| Crystal | Symmetry | Case | Theory | Remark | Result |
|---|---|---|---|---|---|
| orthorhombic Rh2Pd7 | Fmmm | - | HSE06 hybrid DFT | doubtful | volume 14.8 Å³/atom |
| cubic RbCdF3 | Pm-3m | - | DFT-LDA | - | median energy of the optical transitions 12.74 eV |
| tetragonal Ba2GaAgO4 | P4/mmm | - | mBJ | - | mean electron effective mass 0.37 m_e |
| monoclinic XeC2O4F2 | C2/m | under an applied pressure of 0.5 GPa | HSE06+D3(BJ) | - | computed smallest direct gap 5.494 eV |
| monoclinic HfTa4C3N | Cm | uniaxially strained by +0.5% along [100] | r2SCAN meta-GGA | - | density of states within about 0.2 eV of the Fermi level 0.414 states/eV per atom; energy relative to the unstrained cell 0.355 meV/atom; uniaxial stress, positive in tension 1.830 GPa |
| rhombohedral Ti4Cr3C2N5 | R3m | - | DFT (PBEsol) | - | volume 9.0 Å³/atom |
| monoclinic PuGe2 | C2/c | uniaxially strained by +1.5% along [001] | DFT (PBEsol) | - | lattice constant c 8.446 Å |
| trigonal Zr3CrIn2C2 | P3m1 | - | DFT (PBEsol) | - | elastic constant C13 67.21 GPa; elastic constant C33 225.1 GPa; elastic constant C44 82.27 GPa; largest spin moment on one atom 1.557 μB; Poisson's ratio (Hill average) 0.227; longitudinal speed of sound in a polycrystal 5.742 km/s |
| trigonal VTi2Pt2S10 | P-3m1 | - | SCAN+rVV10 | doubtful: it includes the strain energy of another functional's geometry | formation energy -1.06 eV/atom |
| tetragonal Ni2C | P42/mnm | - | OFR2 | doubtful: it includes the strain energy of another functional's geometry | formation energy 0.11 eV/atom |
| rhombohedral rubidium dibromoiodide | R-3m | uniaxially strained by -1.2% along [0001] | MS1 | doubtful | hole mass (harmonic mean over directions) 2.348 m_e |
| tetragonal Cd2PbSiP4 | I-42m | - | GAM | doubtful: it includes the strain energy of another functional's geometry | formation energy 0.11 eV/atom |
| Sr2OTe | P4/nmm | at 8 GPa | r2SCAN meta-GGA | - | mean electron effective mass 0.32 m_e |
| monoclinic YHfFe2CGe2 | Cm | under an applied pressure of 5 GPa | r2SCAN meta-GGA | - | volume 14.4 Å³/atom |
| orthorhombic Zr3Ni4Ge2Si2 | Immm | biaxially strained by +3% in the (010) plane, cell otherwise fixed | r2SCAN meta-GGA | - | density of states within about 0.4 eV of the Fermi level 0.405 states/eV per atom; energy relative to the unstrained cell 31.23 meV/atom; mean in-plane stress, positive in tension 10.57 GPa |
| SrLaRu2Si2 | P4mm | - | PET-OMAD-S (machine-learned potential) | - | shear modulus (Hill average) 44.48 GPa; Young's modulus (Hill average) 105.7 GPa; elastic constant C11 166.0 GPa; elastic constant C12 61.34 GPa; elastic constant C13 24.43 GPa; elastic constant C33 52.34 GPa |